DFT results

According to HSE06 hybrid DFT, missing O atom with 2 H atoms added, near the boundary of amorphous Al₂O₃ on amorphous InGa₃Zn₂O₈ (at a depth of 4.9 Å in amorphous InGa₃Zn₂O₈ from interface 1) (remark: one site in one model; a lower structure may be missing; the passivant doesn't stay bonded at the defect; a nearby site is lower; a lower state of another sort isn't counted; includes a wider rearrangement of the stack; an unsure charge correction; not checked against measurements) has an E_b (positive = bound) vs. 2 isolated interstitial H atoms 5.5 Å into a-InGa₃Zn₂O₈, E_F at the VBM of a-InGa₃Zn₂O₈ of -0.36 eV and a binding energy, positive = bound, referenced to 2 separate H interstitial atoms 5.5 Å into the amorphous InGa₃Zn₂O₈, at E_F = E_mid(a-InGa₃Zn₂O₈) of -0.36 eV.